At the r²SCAN+U+rVV10 level, Mg₄Co₈Si₁₆O₃₉CNF₉ [P1] shows a density of 2.83 g/cm³.

According to r²SCAN+rVV10, Rh₅As₂ [P6₃/mmc] has a density of 10.44 g/cm³, an energy above competing phases of 266 meV/atom, a cohesive energy of 5.21 eV/atom and a states at Fermi level of 0.63 per eV per atom.

At the r²SCAN+rVV10 level, Mn₇Ge₃ [Cmcm] shows a density of 6.94 g/cm³, a cohesive energy of 3.81 eV/atom and a states at Fermi level of 0.636 per eV per atom.

According to r²SCAN+rVV10, AlInSe₂S [P6₁] has a density of 4.38 g/cm³, an energy above competing phases of 13 meV/atom and a cohesive energy of 3.89 eV/atom.

At the r²SCAN+rVV10 level, Sn₃InSb [C2/m] shows a density of 5.62 g/cm³, a cohesive energy of 3.20 eV/atom and a states at Fermi level of 0.008 per eV per atom.

At the r²SCAN level, Ca₂PN₃ [Cmce] shows a density of 3.38 g/cm³, an energy above competing phases of -228 meV/atom and a cohesive energy of 4.98 eV/atom.

According to r²SCAN+rVV10, Ru₂YO₅ [P-1] (treated as non-magnetic) has a density of 6.80 g/cm³, a cohesive energy of 5.89 eV/atom and a states at Fermi level of 0.296 per eV per atom.

According to r²SCAN, InScO₃ [R-3] has a density of 5.65 g/cm³ and a cohesive energy of 5.81 eV/atom.

According to r²SCAN, FeReY [Imma] has a density of 10.29 g/cm³, a cohesive energy of 5.50 eV/atom and a states at Fermi level of 0.748 per eV per atom.

At the r²SCAN level, Nb₂SrO₅ [Cmmm] shows a density of 5.92 g/cm³, an energy above competing phases of 30 meV/atom, a cohesive energy of 6.60 eV/atom and a states at Fermi level of 0.20 per eV per atom.

According to r²SCAN, Ir₆Ge [P2₁/m] has a density of 19.75 g/cm³, an energy above competing phases of 32 meV/atom, a cohesive energy of 6.72 eV/atom and a states at Fermi level of 0.75 per eV per atom.

According to r²SCAN+rVV10, Mo₂Cu₂S₅ [P-1] has a density of 5.20 g/cm³, an energy above competing phases of 33 meV/atom, a cohesive energy of 4.66 eV/atom and a states at Fermi level of 0.08 per eV per atom.

According to r²SCAN+rVV10, Bi₃GaAg₃Sc [P3m1] has a density of 9.13 g/cm³, an energy above competing phases of 72 meV/atom, a cohesive energy of 3.21 eV/atom and a states at Fermi level of 0.30 per eV per atom.

According to r²SCAN+rVV10, SnSe₇ [P-1] has a density of 5.13 g/cm³, an energy above competing phases of 48 meV/atom and a cohesive energy of 2.92 eV/atom.

At the r²SCAN level, OsTcSb₄ [P2/m] shows a density of 9.72 g/cm³, a cohesive energy of 4.14 eV/atom and a states at Fermi level of 0.37 per eV per atom.

At the r²SCAN+U+rVV10 level, ZnSbF6 [P-1] (no spin) shows a density of 4.77 g/cm³.